DFT results

DFT-PBE gives ZrO2 (P42/nmc) (-4.5% biaxial strain in the (100) plane, other dimensions held) a CBM effective mass of 0.75 m_0. DFT-r2SCAN gives ordered Ge0.3125Si0.6875 (Pm, monoclinic) (-1% biaxial strain in the (001) plane) a CBM effective mass of 0.26 m_0. DFT-PBEsol gives K3LiCr2O8 (P-3m1, trigonal) (remark: doubtful) a CBM effective mass of 5.16 m_0. DFT-r2SCAN gives Hf2ZrTiO8 (Cm, monoclinic) (at 4 GPa) a CBM effective mass of 1.11 m_0.